Simulation summary

crystal, space group, case, functional, remark, result
ZrSHBr, R3m, "sheet, 2 layers", r2SCAN+D3(BJ), -, vertical height h between the lowest and highest atoms 10.22 Å; mean interlayer d-spacing 6.693 Å
Co2PdNi, P3m1, "Cu substituting for Pd (next to 3 Co and 9 Pd), 12.5% Cu", DFT-PBEsol, "doubtful: the average over energy may be far from the value at the Fermi level itself, and can even change the other way", mean density of states in a window of roughly ±0.4 eV centred on EF 1.087 states/eV per atom
W2Mo2STe7, P1, "Bi substituting for Te (site 6 of 7), 1 in 14", DFT (LDA), doubtful, cell spin magnetic moment 0.333 Bohr magnetons; maximum local spin moment 0.091 Bohr magnetons
Pb₇S₂Te₅, "P1̄, no. 2", "germanium dopant on a lead site (Ge_Pb) (next to 3 S and 3 Te), 1 in 14", r2SCAN+rVV10+SOC, "doubtful: the cells may differ in a second way, such as a distortion that only some of them made, so their differences needn't come from the stated change", substitutional energy 0.8 eV
Ti₂Mo₂SeTe₇, "P3m1, no. 156", "bismuth dopant on a tellurium site (Bi_Te) (site 2 of 7), 1 in 21", HISS, -, mean density of states in a window of roughly ±0.4 eV centred on EF 0.179 states/eV per atom
TiCoPtCu, "Pmmm, no. 47", -, PBEsol+DMFT, -, largest screened d-shell local moment in the paramagnetic phase 0.077 Bohr magnetons; maximum instantaneous local moment of a d shell 1.591 Bohr magnetons
(010)-oriented La₃Ni₄Ga₂ surface, "C2/m, no. 12", 8.4 Å film, DFT-r2SCAN, -, work function Φ 3.3 eV
Mn₂ZnC, "P6₃/mmc, no. 194", -, DFT-r2SCAN, -, volume 11 A^3/atom
In₄Ga₂Sb₅P, "C2, no. 5", -, rMS-RPBEl, doubtful: it includes the strain energy of another functional's geometry, enthalpy of formation 0.0 eV per atom
FrRbMnF₆, "F4̄3m, no. 216", "neutral rubidium-on-francium antisite (Rb_Fr), 36-atom cell, from the pure elements", r2SCAN+rVV10, doubtful: it includes the strain energy of another functional's geometry, E_f -0.1 eV
LaPSe, "Pnma, no. 62", -, DFT-r2SCAN, -, mass per unit volume 5.490 g/cm3; mean nearest-neighbour (NN) spacing 2.736 Å; cell length a 5.889 Å; b lattice parameter 5.766 Å; unit-cell edge length c 17.73 Å; average distance from Se to its 5 nearest neighbors 3.053 Å
La₂Pt₃NiSi₄, "C222, no. 21", "arsenic dopant on a silicon site (As_Si) (site 2 of 3), 1 in 12", rev-vdW-DF2, doubtful: it includes the strain energy of another functional's geometry, substitutional energy 0.6 eV
NpOSe, "P4/nmm, no. 129", "arsenic dopant on a selenium site (As_Se), 1 in 8", MS-PBEl, doubtful: it includes the strain energy of another functional's geometry, substitutional energy 1.0 eV
(101)-oriented GdAg₂ surface, "I4/mmm, no. 139", 13.7 Å film, DFT-PBEsol, -, mean density of states in a window of roughly ±0.2 eV centred on EF 0.968 states/eV per atom; near-EF spin polarization -42.54 %; maximum local spin moment 7.022 Bohr magnetons
rutile vanadium(IV) oxide, "P4₂/mnm, no. 136", "titanium dopant on a vanadium site (Ti_V), 1 in 8", DFT-PBEsol, -, mean density of states in a window of roughly ±0.4 eV centred on EF 0.499 states/eV per atom; near-EF spin polarization 71.89 %; cell spin magnetic moment 6.982 Bohr magnetons; maximum local spin moment 0.917 Bohr magnetons
(110)-oriented dicobalt silicide surface, "Pnma, no. 62", 5.8 Å film, DFT-r2SCAN, -, near-EF spin polarization -25.06 %; maximum local spin moment 1.640 Bohr magnetons